Crystal	Symmetry	Theory	Superconducting gap Δ [meV]	Relative spread of SC gap values [%]	London length λL [nm]	Coherence length [nm]	Phonon-enhanced Sommerfeld coefficient [mJ/(K² mol of formula units)]	Density of states at the Fermi level for both spins [per eV per atom]
Y2NiZn	P21/m	r2SCAN	0.19	49	81	210	13	0.88